First-principles data

When CoB (Pnma, No. 62) (+1.6% (001) biaxial strain) is calculated with HISS (remark: without LO-TO splitting), the highest-frequency Γ mode without LO–TO splitting is 705 cm-1.